We ran r²SCAN on Fe1 Mn4 Pt1 [Cmmm, No. 65] and found that its net magnetic moment μ is 0.00 μB per atom. When Al1 Li1 O4 Sr2 [Cmc2_1, No. 36] is calculated with r²SCAN, the net magnetic moment μ is 0.00 μB per atom. When Au3 Gd1 [Pm-3m, No. 221] is calculated with r²SCAN, the net magnetic moment μ is 0.00 μB per atom. When ReAl [P4/nmm] is calculated with r²SCAN, the net magnetic moment μ is 0.00 μB per atom. We ran GGA-PBE on SrIn4 [I4/mmm] and found that its net magnetic moment μ is 0.00 μB per atom. When F5 Mn1 V1 [C2/c, No. 15] is calculated with r²SCAN, the net magnetic moment μ is 0.00 μB per atom. We ran r²SCAN on Ga1 Ge1 U1 [Cc, No. 9] and found that its net magnetic moment μ is 0.99 μB per atom. When Br1 O3 Rb1 Sb2 [R3m, No. 160] is calculated with r²SCAN+rVV10, the net magnetic moment μ is 0.00 μB per atom. When sodium tantalum oxide (NaTaO3) [Cmcm, No. 63] is calculated with HSE, the net magnetic moment μ is 0.00 μB per atom. We ran r²SCAN on lithium cobalt vanadate (LiCoVO4) [Imma, No. 74] and found that its net magnetic moment μ is 0.00 μB per atom. We ran r²SCAN+U+rVV10 on Rb3NaMnCl6 [R-3m] (remark: the magnetic order is undecided) and found that its net magnetic moment μ is 0.00 μB per atom. When Ca2LaO2(AsO4) [Cmc21] is calculated with r²SCAN, the net magnetic moment μ is 0.00 μB per atom. When Os1 Si1 Ti1 [Ima2, No. 46] is calculated with r²SCAN, the net magnetic moment μ is 0.00 μB per atom. When Ca1 Sn3 Sr5 [Imm2, No. 44] is calculated with r²SCAN, the net magnetic moment μ is 0.00 μB per atom. When lithium nickel silicate (Li2NiSiO4) [Fmm2, No. 42] is calculated with r²SCAN+U, the net magnetic moment μ is 0.00 μB per atom. We ran r²SCANh on B1 H6 In1 K2 [P-1, No. 2] and found that its net magnetic moment μ is 0.00 μB per atom. When Ba1 Cl6 Sr2 [P-3m1, No. 164] is calculated with r²SCAN, the net magnetic moment μ is 0.00 μB per atom. When NaNiMnO4 [R-3m] is calculated with r²SCAN, the net magnetic moment μ is 0.00 μB per atom. We ran r²SCAN+rVV10 on pyrite-type PtSb2 [Pa-3] and found that its net magnetic moment μ is 0.00 μB per atom. When Fe2 Mn3 O8 Si1 [P3m1, No. 156] is calculated with r²SCAN+U, the net magnetic moment μ is 0.36 μB per atom. We ran r²SCANh on silver tantalate (AgTaO3) [P4/mbm, No. 127] and found that its net magnetic moment μ is 0.00 μB per atom. When Rb2Eu2OTe2 [I4/mmm] is calculated with HSE, the net magnetic moment μ is 2.00 μB per atom. When Cd1 O2 Sr1 [Cmmm, No. 65] is calculated with HSE, the net magnetic moment μ is 0.00 μB per atom. We ran r²SCAN on B4 Ir4 La1 Pb1 [F222, No. 22] and found that its net magnetic moment μ is 0.00 μB per atom. When scheelite cerium(IV) germanate is calculated with r²SCAN+U, the net magnetic moment μ is 0.00 μB per atom. When MnNi2N [Pbcm] is calculated with r²SCAN+rVV10, the net magnetic moment μ is 0.31 μB per atom. We ran r²SCAN on cubic SrMn7O12 and found that its net magnetic moment μ is 1.35 μB per atom. We ran r²SCAN+rVV10 on Fe1 Lu1 O3 [P6_3/mmc, No. 194] and found that its net magnetic moment μ is 0.00 μB per atom. Measurements on Fe1 Lu1 O3 (orthoferrite, Pnma) find a saturation moment per atom of 0.0108 μB (in a saturating field, weak ferromagnetic moment of canted antiferromagnet). When Li5 N7 Zr4 [R3m, No. 160] is calculated with r²SCAN, the net magnetic moment μ is 0.00 μB per atom. We ran r²SCAN on Mg8 Pt3 Rh2 Sn3 [Pm-3m, No. 221] and found that its net magnetic moment μ is 0.00 μB per atom. When ordered K1.5Na0.5WTcO6 [I-4m2, No. 119] is calculated with r²SCAN+rVV10, the net magnetic moment μ is 0.00 μB per atom. We ran r²SCAN on As7 Cs1 K2 [P-1, No. 2] and found that its net magnetic moment μ is 0.00 μB per atom.